Relaxed structures from a DFT study of an O vacancy near the interface of amorphous HfO2 on monolayer WS2

They can include metastable forms and reference structures, such as a clean host or a free molecule. Learned potentials proposed many of the starting structures, and made any amorphous part.

A periodic cell (H8Hf46O95S32W16, charge +2), relaxed in HSE06+D3(BJ):
197
Lattice="12.6808 0 0 0 10.9819 0 0 0 19.6542" pbc="T T T"
S 1.299 1.441 1.525
S 4.453 1.447 1.527
S 7.619 1.441 1.506
S 10.814 1.448 1.531
S 2.873 4.178 1.543
S 6.037 4.179 1.516
S 9.232 4.17 1.519
S 12.402 4.173 1.518
S 1.301 6.931 1.508
S 4.446 6.947 1.531
S 7.627 6.929 1.495
S 10.812 6.914 1.488
S 2.888 9.691 1.515
S 6.038 9.7 1.544
S 9.224 9.695 1.506
S 12.411 9.687 1.485
W 9.216 6.016 3.043
W 7.63 8.756 3.047
W 10.824 8.755 3.022
W 2.875 0.528 3.081
W 6.043 0.538 3.08
W 9.21 0.533 3.056
W 12.397 0.514 3.064
W 1.293 3.264 3.09
W 4.464 3.271 3.081
W 7.631 3.272 3.055
W 10.815 3.277 3.08
W 2.879 6.017 3.074
W 6.047 6.019 3.056
W 12.397 6.013 3.054
W 1.301 8.761 3.05
W 4.459 8.769 3.079
S 1.277 1.424 4.622
S 4.46 1.444 4.636
S 10.792 1.427 4.615
S 7.631 1.451 4.618
S 2.887 4.191 4.636
S 6.058 4.197 4.612
S 9.213 4.197 4.61
S 12.393 4.204 4.626
S 1.296 6.935 4.611
S 4.472 6.932 4.617
S 7.636 6.934 4.598
S 10.798 6.934 4.58
S 2.871 9.673 4.625
S 6.059 9.676 4.623
S 9.23 9.651 4.558
S 12.396 9.652 4.584
H 9.033 10.111 6.685
H 11.364 7.416 6.907
O 2.461 1.972 7.203
H 9.026 3.406 7.153
O 12.077 2.56 7.332
O 11.917 10.64 7.314
H 6.326 5.433 7.421
O 12.191 7.49 7.394
O 9.169 10.77 7.37
Hf 10.746 1.18 7.545
O 1.591 4.745 7.638
O 6.727 6.303 7.563
O 3.632 6.633 7.576
O 5.346 3.889 7.775
O 8.96 2.832 7.93
O 4.322 9.757 7.864
O 1.929 9.731 8.009
O 5.178 1.08 8.241
Hf 3.615 4.757 8.223
Hf 3.103 0.475 8.305
Hf 1.071 2.826 8.308
O 11.083 4.944 8.422
O 7.566 8.982 8.508
Hf 12.677 9.271 8.452
Hf 6.582 2.595 8.647
Hf 0.134 5.829 8.575
Hf 3.288 8.171 8.681
Hf 5.993 10.227 8.846
O 1.324 7.484 9.125
O 7.506 0.687 9.262
O 1.042 1.11 9.309
Hf 7.2 7.056 9.263
O 9.114 6.404 9.447
O 10.712 8.834 9.444
Hf 9.117 10.057 9.416
O 10.465 0.728 9.454
O 3.024 3.204 9.522
O 7.476 4.378 9.568
Hf 9.603 4.386 9.626
O 5.284 8.026 9.62
O 0.766 4.238 10.05
O 3.599 5.623 10.096
O 3.162 0.172 10.311
O 12.173 6.519 10.44
O 0.467 9.659 10.413
O 5.956 2.54 10.525
O 11.157 3.198 10.592
O 5.802 10.579 10.785
Hf 10.211 7.345 10.945
O 3.078 8.26 10.851
O 8.463 8.542 10.875
O 8.577 2.665 11.038
O 6.526 6.217 11.086
Hf 1.164 0.506 11.183
Hf 0.912 7.857 11.222
Hf 10.316 1.577 11.326
Hf 2.711 4.059 11.301
O 8.886 10.932 11.334
Hf 7.119 1.075 11.424
O 10.249 5.33 11.422
Hf 4.625 6.856 11.365
Hf 6.821 4.166 11.533
Hf 12.171 4.683 11.636
Hf 4.052 10.122 11.788
O 1.442 5.62 12.014
O 1.752 2.314 12.114
O 12.045 0.775 12.217
O 4.809 4.453 12.167
O 11.668 8.19 12.166
O 5.258 8.564 12.476
O 2.106 10.269 12.498
Hf 8.282 9.317 12.775
O 6.815 2.433 13.038
O 8.162 4.673 13.048
O 9.295 7.413 13.019
O 4.496 0.479 13.127
O 1.527 7.927 13.116
O 7.133 10.894 13.201
O 9.813 1.724 13.314
O 3.759 6.591 13.278
O 12.325 3.655 13.404
O 9.983 9.845 13.538
O 2.686 4.125 13.616
O 12.261 6.234 13.867
Hf 11.192 0.393 14.144
Hf 1.329 2.641 14.145
Hf 1.732 6.147 14.085
Hf 11.067 7.988 14.079
O 6.033 6.04 14.175
Hf 8.501 3.012 14.283
Hf 4.568 4.625 14.283
Hf 1.648 9.527 14.327
Hf 5.858 0.892 14.442
Hf 8.081 6.274 14.389
Hf 5.072 7.858 14.355
O 7.247 8.329 14.43
O 12.289 9.646 14.567
O 1.68 0.555 14.752
O 4.759 2.642 14.961
O 3.512 9.071 15.003
Hf 11.566 4.763 15.238
O 10.032 6.196 15.167
O 12.427 1.843 15.367
O 0.957 4.518 15.414
O 10.15 3.279 15.488
O 7.817 4.535 15.526
O 3.326 5.792 15.548
O 7.496 1.79 15.559
O 1.269 7.797 15.582
O 5.738 10.213 15.671
O 10.199 0.528 15.826
O 9.918 8.714 15.927
O 2.356 2.539 16.26
O 5.303 7.696 16.389
O 5.294 4.58 16.543
O 7.923 6.901 16.494
O 11.967 6.427 16.607
Hf 7.192 8.841 16.585
Hf 1.174 0.826 16.792
Hf 4.348 2.815 16.946
Hf 11.131 2.118 17.034
Hf 4.111 9.42 16.962
O 11.806 4.052 17.196
Hf 10.13 7.087 17.154
O 8.086 10.516 17.178
O 12.077 0.091 17.407
Hf 1.222 3.991 17.38
Hf 7.219 5.071 17.351
Hf 0.703 7.58 17.419
Hf 10.226 10.186 17.373
O 2.676 10.703 17.383
Hf 7.615 1.504 17.513
Hf 3.806 6.064 17.47
O 5.563 1.454 17.646
O 2.983 7.939 17.758
O 1.572 5.892 18.013
O 11.565 8.454 17.989
O 0.509 2.241 18.079
O 3.276 4.122 18.073
O 9.66 1.312 18.161
O 7.595 3.369 18.171
O 9.15 5.585 18.245
O 5.823 9.22 18.208
O 8.922 8.494 18.267
O 5.678 6.04 18.527
H 9.525 4.9 18.803
H 6.048 9.825 18.922
H 5.866 6.755 19.14
H 8.759 8.404 19.208

A periodic cell (H8Hf46O95S32W16, charge +1, net moment 1 μB), relaxed in HSE06+D3(BJ):
197
Lattice="12.6808 0 0 0 10.9819 0 0 0 19.6542" pbc="T T T"
S 1.271 1.435 1.531
S 4.427 1.439 1.531
S 7.598 1.436 1.514
S 10.788 1.443 1.542
S 2.846 4.172 1.544
S 6.013 4.173 1.52
S 9.205 4.165 1.527
S 12.373 4.167 1.524
S 1.274 6.922 1.51
S 4.42 6.939 1.535
S 7.6 6.924 1.502
S 10.784 6.909 1.494
S 2.862 9.686 1.517
S 6.012 9.687 1.541
S 9.195 9.69 1.516
S 12.381 9.683 1.491
W 10.797 8.749 3.03
W 2.848 0.523 3.086
W 6.017 0.528 3.082
W 9.184 0.527 3.067
W 12.371 0.508 3.075
W 1.267 3.259 3.094
W 4.438 3.265 3.083
W 7.604 3.266 3.064
W 10.787 3.273 3.089
W 2.851 6.01 3.078
W 6.02 6.012 3.062
W 9.188 6.011 3.05
W 12.37 6.008 3.059
W 1.274 8.754 3.052
W 4.434 8.763 3.081
W 7.6 8.751 3.054
S 1.254 1.42 4.632
S 4.435 1.437 4.638
S 7.602 1.443 4.625
S 10.766 1.424 4.625
S 2.861 4.184 4.638
S 6.028 4.19 4.618
S 9.185 4.193 4.619
S 12.368 4.199 4.632
S 1.269 6.93 4.615
S 4.443 6.926 4.622
S 7.608 6.928 4.605
S 10.77 6.927 4.586
S 9.203 9.644 4.566
S 12.372 9.644 4.589
S 2.844 9.665 4.625
S 6.03 9.67 4.629
H 9.023 10.114 6.687
H 11.297 7.442 6.929
O 2.484 2.039 7.236
H 8.999 3.411 7.159
O 12.049 2.575 7.343
O 11.885 10.661 7.281
O 12.148 7.519 7.37
O 9.144 10.778 7.369
H 6.292 5.433 7.45
Hf 10.714 1.197 7.553
O 1.59 4.767 7.631
O 6.72 6.294 7.574
O 3.632 6.62 7.659
O 5.321 3.887 7.818
O 4.303 9.792 7.837
O 8.934 2.824 7.925
O 1.901 9.775 7.976
Hf 3.092 0.519 8.316
O 5.17 1.091 8.262
Hf 1.036 2.859 8.335
Hf 3.59 4.735 8.3
O 11.007 4.999 8.367
Hf 12.647 9.292 8.418
O 7.557 8.973 8.505
Hf 0.098 5.828 8.573
Hf 3.246 8.224 8.646
Hf 6.579 2.595 8.669
Hf 5.976 10.215 8.85
O 1.287 7.518 9.084
O 7.493 0.674 9.268
O 1.037 1.121 9.302
Hf 7.193 7.043 9.278
O 10.702 8.834 9.43
Hf 9.1 10.05 9.417
O 10.454 0.718 9.453
O 9.095 6.419 9.46
O 2.965 3.215 9.606
O 7.475 4.382 9.589
Hf 9.603 4.399 9.623
O 5.29 8.08 9.598
O 0.583 4.259 9.912
O 3.69 5.554 10.195
O 3.16 0.195 10.322
O 0.442 9.702 10.378
O 5.952 2.531 10.541
O 12.193 6.538 10.462
O 11.11 3.187 10.596
O 3.055 8.295 10.774
O 5.789 10.562 10.787
Hf 10.214 7.343 10.95
O 8.45 8.531 10.876
O 8.553 2.641 11.049
O 6.478 6.21 11.106
Hf 1.168 0.533 11.185
Hf 0.884 7.932 11.187
Hf 10.303 1.563 11.333
Hf 4.611 6.977 11.318
O 8.878 10.917 11.332
Hf 7.108 1.058 11.436
O 10.265 5.335 11.401
Hf 2.932 4.005 11.464
Hf 6.838 4.148 11.572
Hf 12.198 4.663 11.627
Hf 4.045 10.195 11.844
O 1.497 5.438 12.008
O 1.79 2.308 12.124
O 12.049 0.775 12.214
O 11.651 8.237 12.151
O 4.875 4.228 12.312
O 5.191 8.599 12.533
O 2.081 10.25 12.486
Hf 8.277 9.294 12.781
O 9.291 7.395 13.017
O 4.536 0.602 13.083
O 6.863 2.414 13.066
O 8.188 4.671 13.058
O 1.546 7.881 13.051
O 3.769 6.524 13.172
O 7.129 10.86 13.19
O 9.818 1.696 13.319
O 12.321 3.615 13.401
O 9.969 9.832 13.545
O 2.764 4.055 13.716
O 12.235 6.194 13.765
Hf 1.767 6.097 14.029
Hf 11.196 0.367 14.144
Hf 11.063 7.958 14.071
Hf 1.329 2.613 14.153
O 6.03 5.969 14.225
Hf 8.543 3.01 14.3
Hf 1.624 9.473 14.342
Hf 4.629 4.498 14.438
Hf 8.072 6.274 14.409
Hf 5.011 7.744 14.369
O 7.205 8.306 14.415
Hf 5.911 0.896 14.452
O 12.277 9.605 14.549
O 1.719 0.523 14.711
O 3.533 9.091 14.949
O 4.79 2.521 15.128
Hf 11.577 4.767 15.214
O 10.026 6.177 15.163
O 12.464 1.776 15.363
O 0.959 4.57 15.382
O 10.194 3.26 15.485
O 7.821 4.524 15.532
O 3.436 5.887 15.499
O 1.301 7.652 15.458
O 7.539 1.782 15.56
O 5.746 10.291 15.698
O 10.229 0.522 15.836
O 9.947 8.694 15.909
O 2.275 2.582 16.142
O 5.29 7.786 16.395
O 7.888 6.907 16.497
O 5.266 4.504 16.609
O 11.984 6.442 16.561
Hf 7.155 8.867 16.583
Hf 1.292 0.746 16.733
Hf 4.053 9.534 16.896
Hf 11.23 2.069 17.048
Hf 4.248 2.502 17.084
Hf 10.154 7.085 17.146
O 11.839 4.036 17.19
O 8.116 10.513 17.167
O 3.288 0.445 17.307
Hf 1.232 3.974 17.336
Hf 7.201 5.05 17.347
Hf 0.767 7.637 17.32
O 12.141 0.066 17.396
Hf 10.281 10.167 17.375
Hf 7.741 1.531 17.524
Hf 3.803 6.025 17.461
O 2.977 8.019 17.721
O 5.778 1.554 17.881
O 1.657 5.913 17.924
O 0.568 2.19 18.031
O 3.261 4.022 18.047
O 11.601 8.444 17.968
O 9.767 1.246 18.201
O 7.808 3.412 18.153
O 5.763 9.341 18.186
O 9.147 5.638 18.264
O 8.961 8.5 18.269
O 5.66 6.075 18.529
H 9.51 4.876 18.72
H 5.983 10.117 18.71
H 5.851 6.839 19.079
H 8.811 8.38 19.208

A periodic cell (H8Hf46O95S32W16), relaxed in HSE06+D3(BJ):
197
Lattice="12.6808 0 0 0 10.9819 0 0 0 19.6542" pbc="T T T"
S 1.299 1.394 1.536
S 4.454 1.398 1.538
S 7.625 1.395 1.519
S 10.816 1.401 1.544
S 6.039 4.136 1.526
S 9.231 4.126 1.527
S 12.403 4.128 1.528
S 1.305 6.88 1.519
S 4.447 6.899 1.549
S 7.626 6.884 1.511
S 10.813 6.871 1.5
S 2.891 9.643 1.527
S 6.04 9.64 1.544
S 9.222 9.649 1.529
S 12.409 9.641 1.499
S 2.875 4.133 1.552
W 10.826 8.708 3.04
W 2.875 0.482 3.093
W 6.045 0.484 3.086
W 9.212 0.488 3.073
W 12.399 0.469 3.08
W 1.295 3.218 3.1
W 4.466 3.224 3.091
W 7.632 3.227 3.067
W 10.814 3.233 3.089
W 2.879 5.969 3.09
W 6.048 5.972 3.073
W 9.216 5.971 3.055
W 12.398 5.968 3.065
W 1.302 8.713 3.061
W 4.463 8.723 3.092
W 7.627 8.71 3.065
S 1.281 1.38 4.638
S 4.463 1.395 4.644
S 7.629 1.404 4.628
S 10.794 1.388 4.627
S 2.887 4.141 4.648
S 6.058 4.147 4.625
S 9.214 4.152 4.621
S 12.394 4.157 4.636
S 1.295 6.889 4.625
S 4.472 6.885 4.635
S 7.639 6.886 4.614
S 10.798 6.884 4.592
S 2.871 9.625 4.635
S 6.058 9.63 4.64
S 9.232 9.606 4.577
S 12.4 9.607 4.599
H 9.029 10.116 6.694
H 11.255 7.444 6.97
O 2.473 2.048 7.239
H 9.001 3.417 7.16
O 12.041 2.58 7.348
O 11.871 10.665 7.276
O 12.124 7.526 7.372
O 9.131 10.792 7.367
H 6.284 5.441 7.461
Hf 10.706 1.204 7.564
O 1.579 4.777 7.633
O 6.714 6.302 7.57
O 3.617 6.63 7.66
O 5.311 3.897 7.819
O 4.288 9.807 7.837
O 8.931 2.825 7.922
O 1.887 9.788 7.971
Hf 3.077 0.532 8.33
O 5.155 1.104 8.27
Hf 1.027 2.869 8.348
Hf 3.579 4.742 8.307
O 10.989 5.015 8.358
Hf 12.634 9.298 8.421
O 7.545 8.988 8.504
Hf 0.085 5.835 8.584
Hf 3.231 8.238 8.646
Hf 6.57 2.605 8.679
Hf 5.959 10.225 8.86
O 1.27 7.533 9.077
O 7.48 0.685 9.267
O 1.039 1.129 9.309
Hf 7.185 7.056 9.278
O 10.686 8.847 9.425
Hf 9.084 10.062 9.424
O 10.447 0.724 9.459
O 9.086 6.435 9.457
O 2.947 3.223 9.606
O 7.471 4.39 9.586
Hf 9.596 4.412 9.627
O 5.28 8.092 9.584
O 0.548 4.268 9.903
O 3.694 5.55 10.194
O 3.157 0.191 10.333
O 0.427 9.719 10.373
O 5.939 2.546 10.545
O 12.185 6.553 10.469
O 11.092 3.2 10.603
O 3.044 8.298 10.767
O 5.777 10.572 10.793
O 8.438 8.544 10.875
O 8.539 2.65 11.047
Hf 10.204 7.357 10.958
O 6.472 6.221 11.097
Hf 1.162 0.539 11.203
Hf 0.867 7.956 11.196
Hf 10.291 1.574 11.342
Hf 4.603 6.989 11.311
O 8.862 10.931 11.332
Hf 7.09 1.07 11.447
O 10.251 5.349 11.396
Hf 2.945 4 11.48
Hf 6.839 4.162 11.582
Hf 12.189 4.676 11.647
Hf 4.031 10.203 11.874
O 1.501 5.416 11.995
O 1.787 2.314 12.117
O 11.631 8.264 12.146
O 12.035 0.779 12.212
O 4.883 4.234 12.316
O 5.208 8.605 12.508
O 2.07 10.254 12.492
Hf 8.262 9.303 12.787
O 9.277 7.406 13.016
O 1.522 7.88 13.046
O 4.55 0.643 13.061
O 6.863 2.436 13.066
O 8.189 4.689 13.063
O 3.764 6.537 13.151
O 7.128 10.877 13.196
O 9.808 1.709 13.321
O 12.306 3.605 13.392
O 9.952 9.841 13.545
O 2.78 4.041 13.709
O 12.204 6.178 13.709
Hf 1.778 6.095 14.013
Hf 11.056 7.962 14.079
Hf 11.186 0.375 14.153
Hf 1.323 2.614 14.161
O 6.029 5.963 14.213
Hf 8.546 3.034 14.308
Hf 8.061 6.298 14.425
Hf 5.022 7.747 14.351
O 7.184 8.321 14.414
Hf 1.611 9.472 14.391
Hf 5.908 0.912 14.461
Hf 4.636 4.49 14.459
O 12.257 9.608 14.549
O 1.704 0.547 14.683
O 3.557 9.095 14.842
O 4.795 2.521 15.154
Hf 11.574 4.793 15.21
O 10.008 6.192 15.163
O 12.447 1.772 15.357
O 0.95 4.569 15.356
O 1.333 7.595 15.418
O 10.194 3.286 15.483
O 7.822 4.548 15.541
O 3.434 5.867 15.483
O 7.534 1.803 15.558
O 5.71 10.312 15.68
O 10.204 0.543 15.834
O 9.967 8.712 15.9
O 2.269 2.586 16.126
O 5.233 7.802 16.385
O 11.988 6.512 16.495
O 7.85 6.951 16.505
O 5.279 4.533 16.61
Hf 7.062 8.91 16.611
Hf 1.301 0.695 16.713
Hf 3.899 9.536 16.834
Hf 11.249 2.08 17.055
Hf 4.232 2.468 17.109
Hf 10.174 7.118 17.143
O 11.843 4.066 17.186
O 8.085 10.527 17.173
O 3.319 0.522 17.325
Hf 1.238 3.974 17.32
Hf 0.818 7.726 17.282
O 12.108 0.098 17.407
Hf 7.195 5.082 17.351
Hf 3.796 6.021 17.45
Hf 10.274 10.182 17.368
Hf 7.755 1.561 17.523
O 3 7.974 17.768
O 5.802 1.575 17.917
O 1.657 5.925 17.875
O 0.564 2.198 18.028
O 11.608 8.464 17.97
O 3.26 4.008 18.055
O 9.761 1.271 18.206
O 7.813 3.443 18.159
O 5.655 9.442 18.167
O 9.159 5.666 18.257
O 8.979 8.526 18.283
O 5.654 6.098 18.54
H 5.842 10.304 18.555
H 9.526 4.876 18.659
H 5.825 6.877 19.074
H 8.878 8.404 19.227

A periodic cell (H16Hf92O191S64W32, charge +2), relaxed in HSE06+D3(BJ):
395
Lattice="12.6809 10.9819 0 -12.6808 10.9819 0 0 0 19.6542" pbc="T T T"
S 1.312 1.422 1.53
S -3.439 4.155 1.534
S -0.269 4.157 1.528
S 2.888 4.163 1.548
S -5.043 6.912 1.519
S -1.86 6.899 1.511
S 1.312 6.914 1.52
S 4.461 6.926 1.538
S 7.641 6.909 1.506
S -9.778 9.67 1.525
S -6.628 9.666 1.542
S -0.266 9.67 1.508
S 2.899 9.672 1.529
S 9.239 9.68 1.51
S -8.213 12.406 1.533
S -5.044 12.403 1.524
S 1.307 12.405 1.544
S 4.463 12.412 1.545
S 7.63 12.407 1.519
S 10.827 12.412 1.54
S -6.627 15.143 1.522
S -3.435 15.133 1.533
S -0.267 15.137 1.539
S 6.047 15.146 1.536
S -1.853 17.877 1.5
S 1.318 17.886 1.524
S -0.256 20.647 1.493
S -3.453 9.681 1.554
S 6.05 9.682 1.555
S -1.858 12.411 1.556
S 2.885 15.141 1.565
S 4.457 17.908 1.556
W -1.845 19.72 3.032
W -0.271 0.496 3.072
W 1.306 3.246 3.095
W -1.855 3.258 3.091
W -6.621 6 3.081
W -3.455 5.997 3.065
W -0.271 5.994 3.068
W 2.893 5.999 3.084
W 6.059 6.001 3.064
W -5.048 8.736 3.074
W -1.845 8.736 3.053
W 1.312 8.743 3.065
W 4.472 8.747 3.09
W 7.645 8.74 3.055
W -8.206 8.753 3.093
W -9.794 11.492 3.088
W -6.626 11.493 3.087
W -3.462 11.501 3.086
W -0.275 11.476 3.087
W 2.886 11.491 3.098
W 6.055 11.501 3.093
W 9.224 11.496 3.066
W -8.203 14.234 3.086
W -5.039 14.237 3.07
W -1.856 14.242 3.1
W 1.303 14.228 3.111
W 4.476 14.234 3.102
W 7.643 14.236 3.072
W -3.453 16.981 3.055
W -0.271 16.978 3.071
W 2.89 16.979 3.098
W 1.314 19.722 3.061
S 1.291 1.408 4.63
S -3.453 4.175 4.627
S -0.273 4.181 4.636
S 2.9 4.17 4.642
S -5.032 6.913 4.623
S -1.869 6.909 4.601
S 1.31 6.915 4.624
S 4.485 6.912 4.629
S 7.648 6.918 4.607
S -3.442 9.632 4.585
S -0.268 9.632 4.607
S 9.244 9.634 4.569
S -9.8 9.658 4.634
S -6.616 9.661 4.644
S 2.885 9.651 4.638
S 6.073 9.655 4.634
S -8.209 12.407 4.64
S -5.049 12.416 4.636
S -1.877 12.395 4.639
S 1.289 12.385 4.641
S 7.646 12.412 4.63
S 10.807 12.39 4.626
S -6.615 15.162 4.62
S -3.459 15.165 4.626
S -0.278 15.17 4.645
S 6.071 15.157 4.632
S -1.873 17.901 4.592
S 1.306 17.903 4.631
S 4.484 17.9 4.637
S -0.271 20.617 4.593
S 4.473 12.403 4.653
S 2.9 15.153 4.659
H -3.635 10.072 6.695
H 9.03 10.118 6.704
H -1.335 7.387 6.938
H -1.373 18.37 6.951
H -3.651 3.388 7.176
O -10.216 12.935 7.238
O 2.452 12.943 7.2
H -3.668 14.362 7.155
O -0.776 10.616 7.315
O 11.901 10.625 7.319
O -0.62 13.52 7.34
O -0.6 2.547 7.363
O -0.497 7.468 7.402
O -3.521 10.739 7.376
O 9.156 10.779 7.388
H 6.337 16.372 7.431
O -0.526 18.446 7.401
H -6.379 16.411 7.451
O 1.602 4.726 7.648
O -5.923 6.254 7.554
O 6.693 6.303 7.589
O 3.629 6.622 7.633
Hf -1.949 12.137 7.551
Hf 10.746 12.155 7.586
O 1.573 15.705 7.63
O 3.624 17.578 7.558
O -7.356 14.849 7.788
O 5.354 14.846 7.785
O -8.372 9.722 7.864
O 4.312 9.769 7.867
O -3.745 13.777 7.922
O -10.766 9.706 8.002
O 1.915 9.73 8.011
O 8.969 13.795 7.952
O -7.506 12.026 8.227
Hf 3.609 15.703 8.205
Hf 3.603 4.738 8.275
Hf -9.59 11.424 8.321
Hf 3.094 11.464 8.327
O 5.165 12.06 8.288
Hf 1.055 13.793 8.315
Hf 1.073 2.807 8.354
O -1.612 4.937 8.415
O -1.631 15.912 8.421
Hf -0.019 20.23 8.448
O -5.107 8.94 8.515
O 7.543 8.984 8.514
Hf -0.017 9.246 8.46
Hf 0.135 5.796 8.6
Hf -6.106 13.551 8.639
Hf 0.112 16.78 8.582
Hf 3.263 8.191 8.687
Hf 6.58 13.559 8.692
Hf 3.278 19.114 8.673
Hf -6.689 10.188 8.829
Hf 5.971 10.216 8.892
O 1.307 7.474 9.131
O 1.31 18.44 9.1
O 1.029 1.085 9.334
Hf -5.471 7.014 9.262
Hf 7.181 7.055 9.287
O -5.179 11.629 9.254
O 7.494 11.662 9.293
O 1.051 12.071 9.312
O -1.963 8.808 9.449
Hf -3.564 10.022 9.426
Hf 9.096 10.053 9.435
O -1.997 19.804 9.439
O -3.553 6.388 9.461
O -2.214 11.679 9.454
O 10.457 11.694 9.488
O 3.015 14.145 9.502
O -3.601 17.373 9.453
O 3.011 3.194 9.573
Hf -3.066 4.369 9.636
O -7.397 7.961 9.59
O 5.274 8.071 9.637
O -5.228 15.328 9.574
O 7.488 15.348 9.588
Hf -3.1 15.351 9.646
O 0.71 4.233 10.016
O 0.74 15.192 10.032
O 3.629 16.556 10.072
O 3.608 5.589 10.155
O -9.539 11.123 10.322
O 3.17 11.132 10.332
O 0.468 9.643 10.418
O -0.523 17.494 10.437
O 0.445 20.628 10.399
O -0.505 6.497 10.469
O -6.742 13.476 10.507
O -1.536 3.162 10.609
O 5.96 13.524 10.57
O -1.547 14.173 10.602
O 3.053 8.269 10.84
O -6.904 10.527 10.752
O 5.812 10.576 10.838
O 3.075 19.199 10.827
O -4.202 8.514 10.891
O 8.428 8.53 10.872
Hf -2.49 18.315 10.948
Hf -2.462 7.317 10.973
O -4.122 13.603 11.021
O -6.127 6.212 11.101
O 6.462 6.186 11.087
O 8.573 13.637 11.08
Hf 0.898 7.85 11.242
Hf -11.531 11.465 11.221
Hf 1.161 11.465 11.19
Hf 0.894 18.835 11.205
O -3.792 10.904 11.328
Hf -2.37 12.543 11.32
Hf 2.73 15.007 11.289
Hf 2.787 4.022 11.396
O -2.431 5.303 11.435
Hf 4.587 6.905 11.36
O 8.873 10.917 11.361
Hf -5.584 12.008 11.397
Hf 10.309 12.533 11.376
O -2.447 16.3 11.408
Hf 4.637 17.806 11.35
Hf 7.118 12.06 11.484
Hf -5.908 15.104 11.539
Hf -0.504 4.641 11.648
Hf 6.859 15.152 11.57
Hf -0.512 15.673 11.66
Hf -8.66 10.102 11.809
Hf 4.061 10.153 11.85
O 1.491 16.56 11.944
O 1.437 5.55 12.047
O 1.719 2.311 12.107
O 1.773 13.261 12.099
O 4.788 4.28 12.238
O -1.012 8.201 12.165
O -0.634 11.74 12.207
O 4.846 15.461 12.164
O -1.047 19.176 12.16
O -0.657 0.73 12.261
O -7.414 8.544 12.441
O 5.212 8.561 12.516
O -10.597 10.226 12.505
O 2.109 10.27 12.529
Hf -4.374 9.303 12.785
Hf 8.252 9.286 12.789
O -8.151 11.525 13.023
O -5.863 13.381 13.022
O -4.538 15.621 13.004
O -3.422 18.356 12.989
O -4.509 4.693 13.115
O -3.363 7.405 13.059
O 1.53 7.916 13.132
O 6.826 13.434 13.083
O 1.48 18.875 13.076
O 3.729 6.532 13.225
O -5.552 10.852 13.157
O 4.514 11.508 13.159
O 7.141 10.895 13.258
O -2.861 12.688 13.302
O 3.78 17.569 13.279
O -0.406 3.648 13.432
O 9.789 12.667 13.36
O -0.341 14.542 13.366
O 9.95 9.774 13.569
O -2.691 9.857 13.567
O 2.745 15.05 13.577
O -0.502 17.071 13.597
O 2.688 4.065 13.677
O -0.426 6.248 13.902
Hf 1.792 17.074 14.013
Hf 1.734 6.113 14.098
Hf -1.582 8.003 14.107
Hf -1.473 11.387 14.148
Hf 1.36 13.606 14.128
Hf -1.62 18.859 14.07
Hf 1.275 2.6 14.162
O 5.984 5.927 14.18
O -6.626 6.058 14.221
Hf 11.147 11.297 14.193
Hf -7.586 7.885 14.331
Hf -4.181 13.972 14.255
Hf 8.522 14.013 14.344
Hf 4.618 15.594 14.289
Hf -4.656 17.215 14.349
Hf 4.557 4.484 14.407
Hf 5.032 7.737 14.364
O 7.189 8.278 14.377
Hf 1.674 9.517 14.363
Hf -6.813 11.862 14.393
Hf 1.589 20.435 14.385
Hf -4.58 6.315 14.466
O -5.433 8.35 14.454
O -0.351 9.678 14.526
Hf 5.875 11.889 14.506
O -0.466 20.505 14.634
O -11.042 11.521 14.66
O -9.14 9.128 14.842
O 1.727 11.546 14.783
O 3.549 9.037 15.008
O 4.797 13.652 15.028
O -7.93 13.48 15.077
Hf -1.124 15.757 15.125
O -2.735 17.094 15.093
O -2.628 6.246 15.246
Hf -1.124 4.776 15.29
O 0.952 15.507 15.329
O -0.286 1.741 15.383
O 0.926 4.555 15.421
O -0.214 12.838 15.375
O 1.451 18.511 15.408
O -2.512 3.274 15.502
O 3.372 5.804 15.545
O -5.157 12.717 15.509
O -2.512 14.262 15.451
O -4.915 15.455 15.48
O 3.361 16.666 15.538
O -4.812 4.594 15.603
O 1.274 7.779 15.594
O -6.977 10.22 15.585
O 7.495 12.809 15.622
O 5.763 10.296 15.771
O -2.443 11.56 15.843
O 10.134 11.464 15.856
O -2.527 8.741 15.952
O 9.604 8.734 15.981
O 2.233 2.558 16.113
O -0.794 17.763 16.143
O 5.389 7.723 16.346
O 2.394 13.571 16.3
O -7.515 7.77 16.402
O 7.871 6.827 16.451
O -4.779 7.038 16.582
Hf 7.259 8.839 16.555
Hf -5.668 8.936 16.621
O -11.084 9.677 16.645
O -7.432 15.44 16.597
O 5.363 15.62 16.604
O -0.662 6.356 16.723
Hf -11.458 11.687 16.722
Hf 1.236 11.858 16.806
Hf -8.844 9.523 16.856
Hf 4.148 9.34 16.977
Hf -1.498 13.176 17.02
Hf 4.369 13.91 17.009
Hf -1.517 2.041 17.079
Hf -8.453 13.384 17.054
O -0.89 15.217 17.124
Hf -2.618 18.059 17.081
O -0.86 3.975 17.231
Hf -2.444 7.151 17.217
O -4.552 10.467 17.168
Hf 0.706 18.779 17.203
O 8.026 10.543 17.345
O -9.373 11.497 17.275
Hf 1.223 15.102 17.321
Hf -5.507 15.999 17.307
Hf 1.211 3.886 17.366
Hf -5.413 5.141 17.421
Hf -2.352 10.221 17.392
Hf 10.159 10.178 17.437
O 2.646 10.602 17.351
O -0.532 11.127 17.416
Hf 3.83 17.158 17.435
Hf 3.807 5.845 17.51
Hf 0.817 7.51 17.456
O 11.995 11.083 17.464
Hf -4.927 12.499 17.472
Hf 7.609 12.532 17.586
O 3.06 7.813 17.755
O -6.877 12.459 17.842
O 5.554 12.563 17.764
O 1.432 17.029 17.861
O 3.021 18.969 17.873
O -1.219 19.415 17.922
O 1.672 5.768 18.04
O -0.909 8.46 18.031
O 0.466 13.35 18.026
O 0.559 2.13 18.069
O 3.267 3.875 18.079
O -7.086 9.552 18.117
O -4.88 14.363 18.113
O 3.242 15.247 18.089
O 5.86 9.112 18.235
O -2.909 12.271 18.183
O 9.64 12.322 18.206
O 7.634 14.414 18.238
O -3.553 16.601 18.237
O -3.456 5.628 18.261
O 8.832 8.415 18.286
O -3.487 8.577 18.399
H -6.94 10.466 18.407
O -6.992 6.132 18.538
O 5.673 6.053 18.528
H -3.053 4.885 18.716
H -3.177 15.861 18.716
H 5.845 6.946 18.848
H 6.123 9.746 18.907
H -6.848 6.772 19.239
H 8.598 8.178 19.184
H -3.46 8.509 19.355
